DFT results

Formula, Theory, Remark, Distance to the nearest Rh atom (at the easiest hop's saddle) [Å], Height above the clean surface's outermost atom (at the easiest hop's saddle) [Å], Bader charge (at the easiest hop's saddle) [e], Magnitude of its Hirshfeld spin moment (at the easiest hop's saddle) [μB]
a single Cl adatom on Rh(100), r2SCAN+rVV10, the program warned about an electronic state, 2.35, 1.95, -0.44, 0.00